We ran PET-MAD, on structures that it relaxed and DFT didn't on the (100) surface of La2TiO5 (P21/c) (remark: on (100)) and found that its dissociative adsorption barrier of gas-phase H$_2$O (MLIP, on MLIP-relaxed structures) is 0.00 eV. We ran PET-MAD, on structures that it relaxed and DFT didn't on Pd$_7$Tl(001) (#123) (remark: on the Pd side of (001), next to Pd) and found that its dissociative adsorption barrier of gas-phase H$_2$O (MLIP, on MLIP-relaxed structures) is 0.29 eV, its ΔE‡(H$_2$O* dissociation, MLIP//MLIP) is 0.77 eV, its energy of the H$_2$O dissociation transition state, optimised and evaluated with a machine-learned interatomic potential is 0.29 eV and its dissociative adsorption energy of H$_2$O with fragments on neighboring sites, relaxed and evaluated with a machine-learned potential is -0.29 eV. When B1 HfC(100) is calculated with PET-MAD, on structures that it relaxed and DFT didn't (remark: on (100), with the saddle 0.35 eV below the gas), the dissociative adsorption barrier of gas-phase H$_2$O (MLIP, on MLIP-relaxed structures) is 0.00 eV. When PbBi$_{25}$MnThTe$_7$Se$_{11}$S$_3$(001) (#1) is calculated with PET-MAD, on structures that it relaxed and DFT didn't (remark: on the Bi side of (001), nearest to Bi), the dissociative adsorption barrier of gas-phase H$_2$O (MLIP, on MLIP-relaxed structures) is 2.54 eV, the ΔE‡(H$_2$O* dissociation, MLIP//MLIP) is 2.66 eV and the energy of the H$_2$O dissociation transition state, optimised and evaluated with a machine-learned interatomic potential is 2.54 eV. When the (001) surface of CdIn39Bi39O (Pm) is calculated with PET-MAD, on structures that it relaxed and DFT didn't (remark: on the second side of (001)), the dissociative adsorption barrier of gas-phase H$_2$O (MLIP, on MLIP-relaxed structures) is 0.00 eV. When the (010) surface of CoTeSe (Pca21) is calculated with PET-MAD, on structures that it relaxed and DFT didn't (remark: on (010), O next to Co, H to Se), the dissociative adsorption barrier of gas-phase H$_2$O (MLIP, on MLIP-relaxed structures) is 1.47 eV, the ΔE‡(H$_2$O* dissociation, MLIP//MLIP) is 1.69 eV, the energy of the H$_2$O dissociation transition state, optimised and evaluated with a machine-learned interatomic potential is 1.47 eV and the dissociative adsorption energy of H$_2$O with fragments on neighboring sites, relaxed and evaluated with a machine-learned potential is 1.40 eV.